{"compound": "monoclinic CsZnSnCl₅", "space_group": "C2/c", "system": "119Sn Mössbauer spectroscopy", "method": "r²SCAN+rVV10", "Sn IS vs. CaSnO₃ or SnO₂ [mm/s]": 4.35, "electric quadrupole splitting at the tin nucleus [mm/s]": 0.90, "electric field gradient V_zz at Sn [×10²¹ V/m²]": -10.8, "quadrupole asymmetry parameter for tin": 0.28}
{"compound": "orthorhombic CsBa₂LaBr₈", "space_group": "Pmmm", "method": "DFT-HSE06", "calculated bandgap energy [eV]": 4.5}
{"compound": "hexagonal Nb₄GaC₂N", "space_group": "P6̄m2", "method": "DFT-r2SCAN", "electric field gradient V_zz at N [×10²¹ V/m²]": -0.20, "quadrupole asymmetry parameter for nitrogen": 0.00, "magnitude of the N quadrupole coupling constant [MHz]": 0.100, "highest-frequency N NQR line [MHz]": 0.075}
{"compound": "orthorhombic La₄CuGe₃", "space_group": "Pmm2", "method": "DFT-r2SCAN", "number of 5d electrons per lanthanum atom in filled states": 2.1, "mean energy of the filled lanthanum 5d states measured from the Fermi level [eV]": -1.66, "number of 4f electrons per lanthanum atom in filled states": 0.1, "mean energy of the filled lanthanum 4f states measured from the Fermi level [eV]": -1.39, "number of 3d electrons per copper atom in filled states": 9.7, "mean energy of the filled copper 3d states measured from the Fermi level [eV]": -2.99}
{"compound": "monoclinic C₁₉H₁₃CoNO₅", "space_group": "C2/c", "method": "r²SCAN+rVV10 shifted to the HSE06 gap", "optical absorption edge at 1 μm⁻¹ (direct transitions only) [eV]": 2.98, "calculated absorption onset relative to the band gap [eV]": 0.13, "optical absorption edge at 10 μm⁻¹ (direct transitions only) [eV]": 3.68, "absorption coefficient at 589 nm from direct transitions [per μm]": 0.00, "theoretical maximum power conversion efficiency of a 0.5 μm thick solar cell from direct absorption [%]": 3.8}
{"compound": "rhombohedral Li₄Y₃USe₈", "space_group": "R3̄m", "method": "DFT-r2SCAN", "calculated bandgap energy [eV]": 0.2}
{"compound": "tetragonal Ca₄SnSb", "space_group": "P4/mmm", "method": "DFT-r2SCAN", "formation enthalpy [eV/atom]": -0.9}
{"compound": "K2CrH5", "space_group": "P4/mmm", "method": "r²SCAN shifted to the HSE06 gap", "long-wavelength refractive index": 1.65, "optical dielectric constant": 2.73, "refractive index n (λ = 589 nm)": 1.69, "zero-frequency electronic birefringence Δn(0)": 0.019, "refractive-index anisotropy at 589 nm": 0.024, "reciprocal dispersive power": 25}
{"compound": "tetragonal MnRhCu₂", "space_group": "P4/mmm", "method": "DFT-r2SCAN", "net spin moment [Bohr magnetons per atom]": 0.0}
{"compound": "AgGa5Al4", "space_group": "C2/m", "method": "DFT-r2SCAN", "average atomic basin volume of silver from Bader analysis [Å3]": 22.7, "average atomic basin volume of gallium from Bader analysis [Å3]": 21.2, "average atomic basin volume of aluminum from Bader analysis [Å3]": 13.3}
{"compound": "rhombohedral CaLaNi₁₇", "space_group": "R3m", "method": "DFT-r2SCAN", "distance between nearest nickel atoms [Å]": 2.34, "nearest-neighbour bond length d(Ca–Ni) [Å]": 2.92, "nearest-neighbour bond length d(La–Ni) [Å]": 2.96}
{"compound": "hexagonal Cs₅Tl₉", "space_group": "P6̄2m", "method": "DFT-r2SCAN", "average atomic basin volume of cesium from Bader analysis [Å3]": 46.2, "average atomic basin volume of thallium from Bader analysis [Å3]": 41.1}
{"compound": "Nb2MnGa3", "space_group": "R-3m", "method": "DFT-r2SCAN", "electronic density of states at the Fermi level N(E_F) [per eV per atom]": 0.40}
{"compound": "trigonal BaMn(SO₄)₂", "space_group": "P321", "method": "DFT-HSE06", "calculated smallest direct band-gap energy E_g,dir [eV]": 6.59}
{"compound": "rhombohedral Pr₂Co₁₄Al₃", "space_group": "R3̄m", "method": "DFT-r2SCAN", "average atomic basin volume of praseodymium from Bader analysis [Å3]": 18.4, "average atomic basin volume of cobalt from Bader analysis [Å3]": 14.5, "average atomic basin volume of aluminum from Bader analysis [Å3]": 5.9}
{"compound": "orthorhombic Sc₅ZrPt₆", "space_group": "Immm", "method": "DFT-r2SCAN", "light transmittance τ_v of a 10 nm layer [%]": 55, "hyperbolic window width [eV]": 0.00, "mean interband ε″ (800–2500 nm)": 11}